DFT results

Calculations on neutral gallium on the nitrogen site in tetragonal Y2ScGaN (No. 123) (30-atom supercell, referenced to the pure elements) with HSE (remark: doubtful: it includes the strain energy of another functional's geometry) yield a formation energy of 6.9 eV.
With HSE, we obtain for rhombohedral MnV2ZrO6 (No. 146) a computed gap between filled and empty levels of 2.158 eV and a largest spin moment on one atom of 4.336 μB.
Calculations on a neutral vacant platinum site in orthorhombic Sc3PtC (No. 74) (cell size N_atoms = 30) with BEEF-vdW yield a density of states within about 0.4 eV of the Fermi level of 0.871 states/eV per atom.
Calculations on rhombohedral CoOsF6 (11-20) (No. 148) (d_slab = 13.0 Å) with r2SCAN+rVV10 yield a largest spin moment on one atom of 2.699 μB.
Calculations on orthorhombic La2Cu4As2P (No. 20) with r²SCAN yield a mean distance from As to its 4 nearest neighbours of 2.434 Å.
Calculations on aluminum on the silicon site (next to 10 Ni) in monoclinic CoNi7Si2Ge2 (No. 6) (1 of 4 replaced) with WC yield a density of states within about 0.4 eV of the Fermi level of 0.489 states/eV per atom.
Calculations on a (10-11) slab of Zr3O2 (with a thickness of about 12 Å) with r²SCAN yield a work function of 2.9 eV.
Calculations on tetragonal FrAuCl3 (No. 139) with N12 yield a computed widest gap near the Fermi level of 1.877 eV and a computed gap between filled and empty levels of 1.080 eV.
Calculations on the (100) surface of BaPdP (I41md) (8.7 Å film) with r²SCAN yield a work function of 2.7 eV.
Calculations on the (001) surface of KLiO (Cmce) (6.4 Å film) with r²SCAN yield a computed band gap of 2.3 eV.
Calculations on a neutral krypton interstitial in triclinic Y5TeSe5 (No. 2) (33-atom supercell, referenced to the pure elements) with r2SCAN+SOC (remark: doubtful: it includes the strain energy of another functional's geometry) yield a formation energy of 2.4 eV.
Calculations on scandium on the hafnium site (10-fold site) in tetragonal Hf3Te2 (No. 139) (1 of 15 replaced) with r2SCAN+D3(BJ) yield a density of states within about 0.4 eV of the Fermi level of 0.548 states/eV per atom.
Calculations on cubic MnCoPtAl (110) (No. 216) (d_slab = 6.3 Å) with GAM (remark: doubtful: it includes the strain energy of another functional's geometry) yield a surface energy of 2.0 J/m².
Calculations on a neutral vacant palladium site in monoclinic PtPdSi2 (No. 11) (32-atom supercell, referenced to the pure elements) with GGA-PBEsol yield a formation energy of 1.8 eV.
With BEEF-vdW, we obtain for selenium on the tellurium site in hexagonal palladium monotelluride (1 of 16 replaced) a density of states within about 0.4 eV of the Fermi level of 0.567 states/eV per atom.
Calculations on a neutral H interstitial in Ag4Al3 (R3) (28-atom cell) with HSE yield a density of states within about 0.4 eV of the Fermi level of 0.247 states/eV per atom.
With GGA-PBEsol, we obtain for Ru substituting for Rh in Ti3IrRhIn3 (P3) (1 in 6) a substitution energy of 0.5 eV.
Calculations on neutral yttrium on the indium site (site 2 of 3) in monoclinic Y6In5Ga (No. 12) (36-atom supercell, referenced to the pure elements) with r2SCAN+SOC (remark: doubtful: it includes the strain energy of another functional's geometry) yield a formation energy of 1.0 eV.
With DFT-LDA, we obtain for nickel on the copper site in tetragonal YCuBC (No. 129) (1 of 8 replaced) a density of states within about 0.4 eV of the Fermi level of 0.302 states/eV per atom.
With GGA-PBEsol, we obtain for a (11-20) slab of ScInS2 (thickness: approx. 7 Å, indexing: ordered cell, substitution: O for outermost S) an ionization energy of 4.5 eV.
With SG4, we obtain for orthorhombic CaPb4S5 (010) (No. 71) (d_slab = 8.8 Å) an ionization energy of 4.2 eV.
With DFT-LDA, we obtain for neutral indium on the magnesium site (next to 2 In and 10 Mg) in monoclinic Mg7In (No. 12) (cell size N_atoms = 32) a density of states within about 0.4 eV of the Fermi level of 0.412 states/eV per atom.
With r2SCAN+SOC, we obtain for tetragonal Zr5GaSn2 (No. 140) (remark: doubtful: it includes the strain energy of another functional's geometry) a formation energy of -0.7 eV per atom.
Calculations on orthorhombic Nb2Pd (100) (No. 69) (d_slab = 3.6 Å) with HSE yield a work function of 3.9 eV.